MACE-MPA-0 (machine-learned potential) gives PdCuIr4 [P4/mmm] an average volume per atom of 16.9 A^3/atom.